Within the study of a defect (r²SCAN, against HSE06's band edges), a Sn substitutional on Sb in Zn2Si2SbAs3 in C2, no. 5 is found to have a defect's formation energy in mid-gap, under the growth that favours it of 0.84 eV.

Within the study of a defect (r²SCAN, against HSE06's band edges), an Al substitutional on Si in 3C-silicon carbide is found to have a defect's formation energy in mid-gap, under the growth that favours it of 1.12 eV.

The Ni interstitial in triclinic bismuth niobate was studied in the study of a defect (r²SCAN, against HSE06's band edges), where its defect's formation energy in mid-gap, under the growth that favours it equals 0.63 eV and its interstitial's formation energy in mid-gap, from its element equals 0.60 eV.

Within the study of a defect (r²SCAN+rVV10, against HSE06's band edges), a Pd substitutional on In in zincblende indium phosphide in F-43m, no. 216 is found to have a defect's formation energy in mid-gap, under the growth that favours it of 2.53 eV.

Substitutional Cr in open-framework silicon (Si24) was studied in the study of a defect (r²SCAN, against HSE06's band edges), where its defect's formation energy in mid-gap, under the growth that favours it equals 3.17 eV and its defect's formation energy in mid-gap on its cheapest site, under the growth that favours it equals 3.17 eV.

The Ru interstitial in protoenstatite (magnesium metasilicate) was studied in the study of a defect (r²SCAN, against HSE06's band edges), where its defect's formation energy in mid-gap, under the growth that favours it equals 6.02 eV and its mid-gap cost of interstitial Ru from its element equals 6.02 eV.

An As-on-Se antisite defect in ZnInAsSe in R3m, no. 160 was studied in the study of a defect (r²SCAN+rVV10, against HSE06's band edges), where its defect's formation energy in mid-gap, under the growth that favours it equals -0.12 eV.

Within the study of a defect (r²SCAN+rVV10, against HSE06's band edges), the H interstitial in CsBa2As5 in Cmc21, no. 36 is found to have a defect's formation energy in mid-gap, under the growth that favours it of 1.15 eV.

Within the study of a defect (r²SCAN, against HSE06's band edges), a vacant O site in Y3ScO6 in R-3, no. 148 is found to have a defect's formation energy in mid-gap, under the growth that favours it of -0.65 eV.

Within the study of a defect (r²SCAN, against HSE06's band edges), an Al self-interstitial in LuAG (LuAG) is found to have a defect's formation energy in mid-gap, under the growth that favours it of 1.60 eV, an interstitial's formation energy in mid-gap, from its element of 1.57 eV and a defect's formation energy in mid-gap on its cheapest site, under the growth that favours it of 1.60 eV.

Within the study of a defect (r²SCAN, against HSE06's band edges, with one trapped carrier's self-interaction removed), an As substitutional on Se in scandium(III) selenide (Sc2Se3) in Fddd, no. 70 is found to have a defect's formation energy in mid-gap, under the growth that favours it of 1.03 eV and a defect's formation energy in mid-gap on its cheapest site, under the growth that favours it of 1.03 eV.

The Cu interstitial in SrMg2O3 in Immm, no. 71 was studied in the study of a defect (r²SCAN, against HSE06's band edges, with one trapped carrier's self-interaction removed), where its defect's formation energy in mid-gap, under the growth that favours it equals 2.74 eV and its interstitial's formation energy in mid-gap, from its element equals 2.74 eV.